First-principles data

| Formula | Symmetry | System | Theory | Result |
|---|---|---|---|---|
| monoclinic NbTaY2O8 | C2, no. 5 | -2.4% axial strain in the [100] direction | MACE-MPA-0 (machine-learned potential) | total energy per atom referenced to zero strain 4.077 meV per atom; tension-positive uniaxial stress -4.419 GPa |
| MgMn2Se3 | Cmcm | +1.5% biaxial strain in the (001) plane | PET-OMat-S (machine-learned potential) | total energy per atom referenced to zero strain 3.189 meV per atom; mean in-plane normal stress in the tension-positive convention 1.674 GPa |
| orthorhombic TiZr3N4 | Pmmm, no. 47 | -1.6% isotropic strain within the (010) plane | PET-OMAD-S (machine-learned potential) | total energy per atom referenced to zero strain 11.19 meV per atom; mean in-plane normal stress in the tension-positive convention -10.41 GPa |
| orthorhombic niobium pentoxide (Nb2O5) | Pmmn, no. 59 | -2% axial strain in the [001] direction | CHGNet 0.3.0 (machine-learned potential) | total energy per atom referenced to zero strain 3.447 meV per atom; tension-positive uniaxial stress -4.228 GPa |
| monoclinic AlGaO3 | - | [001]–[010] shear strain: +6.75% | DFT (LDA) | total energy per atom referenced to zero strain 8.326 meV per atom; shear component of the stress tensor 4.032 GPa |
| Pd3Pb2S2 | R-3m | +1% uniaxial strain along [11-20] | PET-MAD-S 1.6 (machine-learned potential) | total energy per atom referenced to zero strain 0.226 meV per atom; tension-positive uniaxial stress 0.394 GPa |
| monoclinic W4S7Se | Pm, no. 6 | -0.8% isotropic strain within the (001) plane | MACE-MPA-0+D3(BJ) (machine-learned potential) | total energy per atom referenced to zero strain 2.192 meV per atom; mean in-plane normal stress in the tension-positive convention -2.471 GPa |
| rhombohedral Pb2SeTe | R-3m, no. 166 | +2% isotropic strain within the (0001) plane | DFT (PBEsol) | total energy per atom referenced to zero strain 4.993 meV per atom; mean in-plane normal stress in the tension-positive convention 1.288 GPa |
| hexagonal CoRu3 | P-6m2, no. 187 | -1% isotropic strain within the (0001) plane | PET-OMat-S (machine-learned potential) | total energy per atom referenced to zero strain 4.673 meV per atom; mean in-plane normal stress in the tension-positive convention -5.911 GPa |
| Fe7Co | Immm | -0.5% biaxial strain in the (001) plane | MEAM (force field) | total energy per atom referenced to zero strain 0.680 meV per atom; mean in-plane normal stress in the tension-positive convention -1.884 GPa |
| γ-platinum dibismuthide | - | -3% isotropic strain within the (0001) plane | PET-MAD-S 1.6 (machine-learned potential) | total energy per atom referenced to zero strain 11.30 meV per atom; mean in-plane normal stress in the tension-positive convention -2.252 GPa |
| orthorhombic NbTaAs2 | Imm2, no. 44 | -1% isotropic strain within the (001) plane | optB88-vdW | total energy per atom referenced to zero strain 3.335 meV per atom; mean in-plane normal stress in the tension-positive convention -2.993 GPa |